Calculated properties

PbCuY (space group P6₃mc, #186), crystal structure from r2SCAN by LAK + Boltzmann transport with a constant mean free path (remark: not checked against measurements) -> transverse ordinary magnetoresistance Δρ/ρ0 (three-axis mean, B × mean free path = 100 T·nm) 1.2 %, transverse ordinary magnetoresistance Δρ/ρ0 (three-axis mean, B × mean free path = 1000 T·nm) 83 %, orbital LMR at B × MFP = 100 T nm (mean of three axes) 0.20 %, orbital LMR at B × MFP = 1000 T nm (mean of three axes) 6.7 %